Simulation summary

formula & symmetry & method & K_0 [GPa] \\
\hline
Co2Pt3O8 & R-3m & r2SCAN+U & 141 \\